| compound | symmetry | system | theory | remark | result |
|---|---|---|---|---|---|
| wurtzite GaN | P63mc | Pd atom occupying a Ga lattice site (Pd_Ga), lowest-energy structure taken separately for each charge | hybrid DFT (HSE06) | a doubtful electronic state; it may have changed its form; not checked against measurements | formation enthalpy change of the defect in charge state -1 with -2% equibiaxial strain in the (001) plane, Fermi energy at the valence-band edge 60 meV |
| bare Cu(111) surface | - | reaction [C4H9S]* + RuCp2 → C5H5* + [C4H9S]Ru(C5H5) (RuCp2 = bis(cyclopentadienyl)ruthenium) at a full inhibitor layer of butanethiol (bound by BuSH → C4H9S* + ½ H2; 6.1 per nm²), 1.48 nm² supercell, gas pressure 10 Pa | transition-state theory on rev-vdW-DF2//r2SCAN+rVV10 | not checked against measurements; a surface atom is drawn up, over an unknown barrier; an inhibitor lifts off the surface, over an unknown barrier; from a constrained structure, not a true saddle; its electronic state is in doubt; the final products' energy is unknown; with estimated vibrations | log10(net TOF / s⁻¹) at 150 °C, without competing reactions -57.7; log10(net TOF / s⁻¹) at 250 °C, without competing reactions -46.6; log10(net TOF / s⁻¹) at 350 °C, without competing reactions -39.1 |
| an adlayer of OH on Al-terminated Al3Ti(110) | - | 1.4 nm² cell | r2SCAN+rVV10//rev-vdW-DF2 | not checked against measurements; the surface itself rearranges; at best metastable in rev-vdW-DF2; may be far too high, as forms that rebuild the surface were set aside | E_f per adsorbate at 17.1 nm⁻² (average, referenced to H2O(g) and H2(g)) -1.38 eV |
| the gas-phase dissociation C2HF3 → CF2=CH + F | - | parent molecule: trifluoroethylene | r2SCAN-D4//ωB97X-D3(BJ) | not checked against measurements | 0 K bond dissociation energy 4.99 eV |
| Mo vacancy next to an selenium vacancy in free-standing monolayer 2H-MoSe2 | - | - | r2SCAN+rVV10 + spin-orbit coupling | such values missed their lab check | (0/+1) defect level above the top of the valence band -0.05 eV; (0/+1) defect level below the bottom of the conduction band 1.51 eV; ε(+1/0) vs. vacuum -5.53 eV; (-1/0) defect level above the top of the valence band 0.75 eV; (-1/0) defect level below the bottom of the conduction band 0.71 eV; ε(0/-1) vs. vacuum -4.73 eV |
| bare W(110) surface | - | HfCl4 adsorbed on a full inhibitor layer of 2,2,6,6-tetramethyl-3,5-heptanedione (enol) (bound by Hthd → C11H19O2* + ½ H2; 1.3 per nm²), less one molecule per cell,, 1.48 nm² supercell, gas pressure 10 Pa | transition-state theory on optB88-vdW//r2SCAN+rVV10 | not checked against measurements; with estimated vibrations | log10 θ_eq of the intact molecule at 250 °C, neglecting reactions 0.0 |
| SiOCH model surface of methylated a-SiO2 (2.8 Si-CH3/nm², 1.4 OH/nm²) | - | full inhibitor layer of butyltrihydroxysilane (bound by Si(nBu)(OH)3 → SiC4H11O3* + H*, opening a bond of the surface), A = 1.45 nm², θ = 2.8 molecules nm⁻² | r2SCAN+rVV10 | this method missed its lab check on layers' densities and losses; one patch of a glass that a learned potential made; the slab may have a lower form | mean reaction energy, ΔE_rxn, per molecule -1.66 eV; adsorption reaction energy of the weakest-bound molecule in the layer (negative = exothermic) -1.62 eV |
| bare Rh(111) | - | C atom (bonded to 3 C and Ru; C-C 1.45 to 1.51 Å, C-Ru 2.29 Å) of intact adsorbed Ru(EtCp)2, coverage 1.01 per nm² | RPBE ΔSCF on r2SCAN+rVV10 geometries | not checked against measurements; partly dissociated, with a bond stretched by over 18% | core-level C 1s binding-energy shift (relative to C bonded to 3 C and Ru in gaseous Ru(EtCp)2, after adding the adsorbate-free surface's work function) -0.94 eV |
| C-decorated asymmetric Σ75 (3 -4 0)/(2 -11 10) grain boundary (52.2°) in bcc Mo | - | energetically lowest configuration sampled, 1.34 solute atoms per square nanometre | DFT (r2SCAN) | - | minimum C–Mo separation 2.12 Å; Bader charge averaged over the carbon impurity atoms -1.50 e; avg. Voronoi volume (C solutes) 10.9 Å^3 |
| H-terminated Si(110) (one H per top-layer Si atom) | - | reaction SiH3Me → SiH2Me* + H* (opening one of the surface's Si-Si bonds; SiH3Me = methylsilane), 1.25 nm² surface unit cell | HSE06-D3(BJ)//r2SCAN+rVV10 | r2SCAN+rVV10 missed its lab check on barriers | E_a from the adsorbed state 2.56 eV; TS energy relative to separated reactants 2.28 eV |
| the transition state of the gas-phase ligand exchange Ru(EtCp)2 + AlH3 → RuH(EtCp) + AlH2(EtCp) | - | singlet path, step 1 of 2 | ωB97X-D3(BJ) | - | Al–C distance (bond formed in the reaction) 2.22 Å; Mayer bond order of the Al–C bond formed in the reaction 0.48 |
| a-HfO2 slab with 6.7 surface OH per nm² | - | reaction O-H* + HfCl4 → O-HfCl3* + HCl at a full inhibitor layer of 3-hexyne (bound by hexyne + H* → C6H11*; 2.5 per nm²), less one molecule per cell,, 1.19 nm² supercell, gas pressure 10 Pa | transition-state theory on HSE06-D3(BJ)//r2SCAN+rVV10 | not checked against measurements; one patch of a glass that a learned potential made; with estimated vibrations | Arrhenius activation energy referenced to the adsorbed state at 250 °C 0.47 eV; log k (base 10, k in s⁻¹) for the surface reaction from the adsorbed state at 250 °C 8.6; log10(k_rev/s⁻¹) at 250 °C 6.9; E_A (Arrhenius) for volatile product desorption at 250 °C 0.47 eV; log10 k_des (k_des in s⁻¹) for the gaseous product at 250 °C 9.7; log10 of the reaction probability at 250 °C 0.0 |